Calculations on the potassium lanthanum oxide KLaO2 (No. 166) with HSE06 yield a calculated E_gap of 5.23 eV.
Calculations on the ruthenium aluminum boride Ru9Al3B8 (No. 189) with r2SCAN (remark: metallic, and in good metals electrons carry most of the heat) yield a ratio of bulk modulus to shear modulus of 2.06, a longitudinal sound velocity vL of 7.44 km s⁻¹, a S-wave velocity VS of 4.04 km s⁻¹, a mean sound speed of 4.51 km s⁻¹, a T_Debye of 612 K and a minimum lattice thermal conductivity of 1.8 W/(m K).
Calculations on RbNa3Ca4Br12 (Im-3) with r²SCAN+rVV10 yield a valence-band separation Ev1 − Ev2 of 0.00 eV.
Calculations on the calcium chromium fluoride CaCrF4 (No. 140) with r²SCAN+U yield an elastic constant C11 of 126 GPa, an elastic constant C12 of 56.9 GPa, an elastic constant C13 of 59.2 GPa, an elastic constant C33 of 166 GPa, an elastic constant C44 of 40.5 GPa and an elastic constant C66 of 40.2 GPa.